ordered Al0.5Ga0.5 (space group P4/mmm, no. 123) (P = 6 GPa) was studied in DFT (LDA) (remark: doubtful), where its DOS within ~0.2 eV of E_F equals 0.343 states/eV per atom.
A sheet of Sn3S4Se2 was studied in PBE+D3(BJ), where its electron affinity χ equals 5.12 eV.